HSE06 run on monoclinic hafnium(IV) oxide in P2_1/c, #14, hafnium vacancy, charge +1, spin 1/2, about C1 symmetry, nucleus: O with 3 Hf at 2.10 to 2.22 Å and 1 O at 2.19 Å, with the most spin (remark: a lower, rearranged state exists; the state is in doubt) finished: smallest-magnitude principal value of the ¹⁷O hyperfine tensor = 66.5 MHz, ¹⁷O A-tensor eigenvalue of intermediate magnitude = 66.8 MHz, largest-magnitude principal value of the ¹⁷O hyperfine tensor = -250 MHz, A_iso^core(¹⁷O) = 90.8 MHz
HSE06 run on quartz (silicon(IV) oxide) in P3_221, #154, magnesium–nitrogen complex (Mg_Si–N_O), charge -1, spin 1, about C1 symmetry, nucleus: O with 2 Si at 1.60 to 1.62 Å, 2.71 Å from the atom with the most spin finished: smallest-magnitude principal value of the ¹⁷O hyperfine tensor = -2.56 MHz, ¹⁷O A-tensor eigenvalue of intermediate magnitude = -3.14 MHz, largest-magnitude principal value of the ¹⁷O hyperfine tensor = -6.39 MHz, A_iso^core(¹⁷O) = 0.95 MHz